DFT (r2SCAN) predicts that a neutral titanium monovacancy in Ti$_{2}$AlC (space group R-3m) (supercell of 28 atoms) has a density of states within about 0.4 eV of the Fermi level of 0.480 states/eV per atom. optB88-vdW gives the (010) surface of Cd2Hg2ZnS5 (space group Cm) (8.1 Å film) an electron affinity of 4.6 eV. PET-OMat-S (machine-learned potential) predicts that substitutional iron on the manganese site in VMoMn$_{4}$ (space group F-43m) (on 1 of 16 sublattice sites) has a substitution energy of 0.2 eV. rev-vdW-DF2 gives Y substituting for Sc in 2H-ScCuO2 (space group P63/mmc) (1 in 8) a theoretical widest gap near the Fermi level of 2.374 eV and a theoretical gap between filled and empty levels of 2.374 eV. Experimentally, undoped ScCuO2 (phase not stated) has an optical gap of 3.3 eV. DFT-PBEsol gives Hf$_{3}$CoPt$_{2}$Ge$_{3}$ (space group Amm2) a density of states within about 0.4 eV of the Fermi level of 0.571 states/eV per atom and an energy of mixing from HfPtGe and HfCoGe in the P-62m structure of -6.503 meV/atom. PET-OMat-S (machine-learned potential) predicts that a (0 1 0) slab of ZrMnP (space group Pnma) (film thickness 7.2 Å) has a surface energy of 2.1 J/m². r2SCAN+SOC predicts that substitutional zinc on the aluminum site in Fe$_{4}$AlSi$_{3}$ (space group P4/mmm) (on 1 of 4 sublattice sites) has a substitution energy of 1.6 eV. HSE12s gives tetragonal SmNi2Si2 (space group I4/mmm) a density of states within about 0.4 eV of the Fermi level of 0.518 states/eV per atom, a spin polarisation near the Fermi level of 56.65 % and a largest spin moment on one atom of 5.773 μB. DFT (r2SCAN) predicts that a (1 0 0) slab of ScTi$_{2}$N$_{2}$ (space group Immm) (film thickness 9.3 Å) has a surface energy of 2.7 J/m². DFT (r2SCAN) gives the (101) surface of Cu2ZnI4 (space group I-42m) (5.3 Å film) an ionization energy of 5.5 eV. DFT (LDA) predicts that a (0 1 0) slab of Ba$_{5}$Ca (space group Amm2) (film thickness 6.4 Å) has a theoretical band gap of 0.0 eV. DFT (r2SCAN) predicts that Cr$_{2}$Mn$_{3}$Al (space group P4/mmm) has an elastic constant C33 of 439.7 GPa, an elastic constant C44 of 138.7 GPa, a Poisson's ratio (Hill average) of 0.251, a longitudinal speed of sound in a polycrystal of 7.871 km/s, a transverse speed of sound in a polycrystal of 4.541 km/s and an elastic Debye temperature of 670.5 K. r2SCAN+SOC predicts that substitutional tin on the aluminum site in tetragonal Pt$_{3}$Al (space group P4/mbm) (on 1 of 8 sublattice sites) has a density of states within about 0.4 eV of the Fermi level of 0.500 states/eV per atom. DFT-PBEsol predicts that Y$_{2}$Sn$_{3}$Si (space group C222$_{1}$) has a volume of 25 Å³ per atom. MACE-MPA-0 (machine-learned potential) gives substitutional tellurium on the oxygen site in rutile GeO$_{2}$ (on 1 of 32 sublattice sites) a substitution energy of 8.4 eV. hybrid DFT (HSE06) predicts that rhombohedral RbLi2BiCl6 (space group R-3) has a theoretical smallest direct gap of 4.807 eV. hybrid DFT (HSE06) predicts that substitutional bromine on the tellurium site in Sc$_{2}$AsTe (space group R-3m) (on 1 of 7 sublattice sites) (remark: doubtful: it includes the strain energy of another functional's geometry) has a substitution energy of 0.5 eV. DFT-PBEsol gives a sheet of WSe2 an ionization energy of 5.1 eV. DFT (r2SCAN) predicts that Co$_{2}$CuAl$_{2}$ (space group I4/mmm) has a magnetic moment of 0.5 μB per atom. r2SCAN0 predicts that Pb substituting for Ca in orthorhombic CaZrO3 (space group Pnma) (1 in 8) has a theoretical widest gap near the Fermi level of 5.711 eV and a theoretical gap between filled and empty levels of 5.711 eV. DFT (r2SCAN) gives YPd$_{8}$Cu$_{4}$ (space group C2/m) a lattice constant a of 10.13 Å, a lattice constant b of 8.838 Å and a lattice constant c of 4.950 Å. DFT (r2SCAN) gives Pd$_{4}$Cu$_{3}$Sn$_{2}$ (space group C2/m) a lattice constant a of 8.264 Å, a lattice constant b of 4.077 Å, a lattice constant c of 8.200 Å, a density of 10.51 g/cm³, a mean distance to the nearest neighbour of 2.649 Å and a β of the conventional cell of 102.5 °. hybrid DFT (HSE06) gives substitutional iodine on the tellurium site (site 1 of 2) in La$_{8}$GeP$_{3}$Te$_{4}$ (space group R-3m) (on 1 of 8 sublattice sites) a density of states within about 0.4 eV of the Fermi level of 0.322 states/eV per atom. DFT (r2SCAN) predicts that substitutional aluminum on the silicon site (9-fold site) in ZrTaIr$_{2}$Si$_{2}$ (space group P2$_{1}$/m) (on 1 of 8 sublattice sites) has a density of states within about 0.4 eV of the Fermi level of 0.471 states/eV per atom. DFT-PBEsol gives a (1 0 0) slab of Rb$_{2}$TiCl$_{4}$Br$_{2}$ (space group I4/mmm) (film thickness 3.6 Å) an electron affinity of 4.6 eV. optB88-vdW predicts that a (0 0 1) slab of Pt$_{2}$AuAg$_{8}$ (space group C2/m) (film thickness 6.1 Å) has a density of states within about 0.2 eV of the Fermi level of 0.317 states/eV per atom. DFT (r2SCAN) predicts that a (1 0 0) slab of Y$_{2}$Sc$_{5}$N$_{7}$ (space group C2/m) (film thickness 10.2 Å) has a surface energy of 1.5 J/m². r2SCAN+SOC gives a neutral Mg-on-Au antisite in Mg2Au (space group Pnma) (24-atom cell, Au-rich) (remark: doubtful: it includes the strain energy of another functional's geometry) a formation energy of 2.7 eV. DFT-PBEsol gives a (0 0 1) slab of ScNi$_{4}$As$_{2}$ (space group P4$_{2}$/mnm) (film thickness 5.6 Å) a work function of 4.5 eV. DFT (r2SCAN) predicts that substitutional lithium on the niobium site in NbO (space group Pm-3m) (x_Li = 8.33%) has a density of states within about 0.4 eV of the Fermi level of 0.325 states/eV per atom. SevenNet-0+D3(BJ) (machine-learned potential) gives Zn$_{8}$Se$_{4}$Te$_{3}$S (space group R3m) a formation energy of -0.6 eV per atom. DFT-PBEsol predicts that SnGe$_{2}$Si$_{13}$ (space group Cm) has a lattice constant a of 12.85 Å, a lattice constant b of 7.782 Å and a lattice constant c of 9.311 Å.